Q: What does r2SCAN give for the (010) Co1 Mo1 Ti1 surface [Ima2] (film 5.8 angstroms in thickness) (remark: doubtful: it includes the strain energy of another functional's geometry)?
A: The surface energy is 2.85 J/m2.

Q: What does PBEsol give for the (100) surface of In2AlNSb2 [I-4m2] (6.2 Å film)?
A: The surface energy is 0.53 J/m2.

Q: What does PBEsol give for the (110) Ge1 Mo1 Si3 W1 surface [P4mm] (film 4.6 angstroms in thickness)?
A: The surface energy is 2.23 J/m2.

Q: What does r2SCAN give for the (0001) Cu3 Sn1 surface [P6₃/mmc] (film 4.3 angstroms in thickness)?
A: The surface energy is 1.03 J/m2.

Q: What does PET-MAD-S 1.6 (machine-learned potential) give for the (110) surface of PtCuAl4 [Cmme] (8.9 Å film)?
A: The surface energy is 1.33 J/m2.

Task: estimate the PET-MAD-S 1.6 (machine-learned potential) result for the (001) epsilon-Bi₂O₃ surface [Pccn] (film 8.4 angstroms in thickness).
Answer: surface energy 1.00 J/m2

Q: What does PET-MAD-S 1.6 (machine-learned potential) give for the (11-20) surface of Sn2CGe [R3m] (7.7 Å film)?
A: The surface energy is 0.67 J/m2.

Task: estimate the PBE result for the (0001) β-Ge₃N₄ surface [P6₃/m] (film 6.2 angstroms in thickness) (remark: doubtful: it includes the strain energy of another functional's geometry).
Answer: surface energy 1.80 J/m2

Q: What does SCC-DFTB (tight binding) give for the (0001) 4H-Ag surface [P6₃/mmc] (film 7.3 angstroms in thickness)?
A: The surface energy is 1.08 J/m2.
Measurements on Ag (Fm-3m) find a mean surface energy of 1.14 J/m² (crystal-vapor).

Q: What does SevenNet-0 (machine-learned potential) give for the (100) Cd1 Sn1 Te4 Tl2 surface [I-42m] (film 4.3 angstroms in thickness)?
A: The surface energy is 0.08 J/m2.

Task: estimate the PBE result for the (11-20) surface of ZnGaPS [R3m] (5.7 Å film) (remark: doubtful: it includes the strain energy of another functional's geometry).
Answer: surface energy 0.62 J/m2

Q: What does MACE-MPA-0 (machine-learned potential) give for the (100) surface of ZrO2 [P42/nmc] (3.6 Å film)?
A: The surface energy is 0.82 J/m2.
In experiments on ZrO2 (tetragonal, P42/nmc), the mean surface energy is 0.9 J/m² (powder, nanostructure, surface enthalpy, nanocrystalline, area from XRD crystallite size, oxide melt solution calorimetry).